Computed values

compound, space group, system, method, result
InGa5AlSb7, Cm, "Se substituting for Sb (site 4 of 7), 1 in 21", HSE, calculated gap between filled and empty levels 0.000 eV
rhombohedral lanthanum aluminum oxide, -, "Pd dopant on an Al site (Pd(Al)), 1 in 8", HSE, calculated gap between filled and empty levels 1.641 eV; net spin moment of the cell 1 μB; largest spin moment on one atom 0.593 μB